Calculated properties

| Crystal | Symmetry | System | Functional | Remark | Substitution energy [eV] |
|---|---|---|---|---|---|
| La3Zn2Ga | P4/mmm | Li substituting for Zn, 1 in 8 | MACE-MPA-0 (machine-learned potential) | - | 0.7 |
| Sc7GaN8 | C2/m | O substituting for N (site 2 of 4), 1 in 24 | PBEsol | - | -3.3 |
| LuAgSn | No. 157 | substitutional Bi on the Sn site (next to 3 Ag and 6 Lu), 1/9 substitution | HSE06 | - | 0.4 |
| Mg2La3Ag | P4/mmm | Cu substituting for Ag, 1 in 4 | PBEsol | - | 0.4 |
| Au4Sn3 | I-43d | Bi substituting for Sn, 1 in 12 | HSE06 | - | 0.0 |
| CaTi2O4 | No. 63 | substitutional Hf on the Ca site, 1/6 substitution | OFR2 | doubtful: it includes the strain energy of another functional's geometry | 1.8 |
| akimotoite (MgSiO3) | R-3 | Cu substituting for Si, 1 in 8 | optB88-vdW | doubtful: it includes the strain energy of another functional's geometry | 7.9 |
| D019 Mg3Y | - | substitutional Al on the Mg site, 1/18 substitution | HSE06 | - | -0.5 |
| Eu2OI2 | No. 72 | substitutional S on the O site, 1/6 substitution | r2SCAN | doubtful: it includes the strain energy of another functional's geometry | 2.3 |
| ordered Ta0.375Nb0.625P | No. 38 | substitutional Mo on the Nb site (site 3 of 4), 1/10 substitution | PBEsol | - | 0.7 |
| Bi2Ge3O9 | No. 176 | substitutional Ni on the Ge site, 1/6 substitution | r2SCAN | - | 4.6 |
| SnHg3Se4 | No. 121 | substitutional Au on the Hg site (site 2 of 2), 1/12 substitution | PET-MAD-S 1.6 (machine-learned potential) | - | 0.4 |